Computed values

We ran PET-OMat-S (machine-learned potential) on Ni6VTa (space group Cmmm, no. 65) and found that its compression modulus is 209 GPa.
When Cd2SnSiAs4 (space group I-42m) is calculated with HSE12s, the atomic volume is 26.0 A^3/atom.
We ran HISS on TiNbTa4C3 (space group P3m1, no. 156) (remark: doubtful: the k-mesh, or the interpolation on it, may be too coarse) and found that its mean density of states in a window of roughly ±0.2 eV centred on EF is 0.337 states/eV per atom.
When YRb3Cl6 (space group R-3, no. 148) (in the Rb3YBr6 lattice) is calculated with AM05, the computed band gap Eg is 4.99 eV.
We ran DD-PBE0 on thiophosphoryl fluoride (space group Pmn2_1, no. 31) (at 1 GPa) and found that its computed direct gap Eg,dir is 8.709 eV.
We ran HSE on AgSrO2 (space group P4/mmm, no. 123) (+1.6% [001] uniaxial strain) and found that its atomic volume is 15.1 A^3/atom.
When CdBeO2 (space group I-42d, no. 122) (-2% [100] uniaxial strain) is calculated with GGA-PBEsol, the atomic volume is 10.4 A^3/atom.
When Ga2CuAgTeS3 (space group Cm, no. 8) is calculated with HSE, the computed band gap Eg is 1.15 eV.
We ran r²SCAN on Ga6AsP3Sb2 (space group P1, no. 1) and found that its hole conductivity effective mass (directional harmonic mean) is 0.149 m_0.
When calcium oxide (shear strain of +5.4% between the [110] and [001] directions) is calculated with PET-OMat-S+D3(BJ) (machine-learned potential), the strain-induced change in total energy is 9.005 meV/atom and the tangential stress is 3.932 GPa.
When InAlAu4Sc6 (space group I4/mmm, no. 139) is calculated with PET-OMat-S (machine-learned potential), the compression modulus is 88 GPa.
We ran r²SCAN on Mo2Si (space group I4/mcm, no. 140) (shear strain of +1.8% between the [100] and [001] directions) and found that its mean nearest-neighbour (NN) spacing is 2.510 Å, its shortest Mo nearest-neighbour distance is 2.535 Å and its d_max from Mo to its first coordination shell is 3.162 Å.
When B2 RuAl (space group Pm-3m) is calculated with r2SCAN+SOC, the mean density of states in a window of roughly ±0.2 eV centred on EF is 0.742 states/eV per atom and the mean carrier speed at the Fermi energy is 5.789 10⁵ m/s.
When ZnCoZrSc (space group P4mm, no. 99) (shear strain of +3% between the [001] and [100] directions) is calculated with r²SCAN (remark: without LO-TO splitting), the top zone-centre optical mode is 247 1/cm.
When Zn4CuPdLa2 (space group Amm2, no. 38) is calculated with r²SCAN, the atomic volume is 19.5 A^3/atom.
When NaScTe2 (space group R3m, no. 160) is calculated with GGA-PBEsol (remark: without LO-TO splitting), the top zone-centre optical mode is 252 1/cm.